Simulation summary

formula & symmetry & theory & result \\
\hline
cubic BaCu3Pd4O12 & Im-3 & r²SCAN+U & 2p orbital population per O atom (occupied states) 5.0; barycentre of the filled part of the O 2p band referenced to the Fermi energy -3.29 eV \\
triclinic C19H15NO2S & P-1 & r²SCAN+rVV10 & effective mass mn* for electrons 11° away from [11−1] 7.0 m0; effective mass mn* for electrons 10° away from [011] 12 m0; electron effective mass along a direction 25° from [100] 18 m0 \\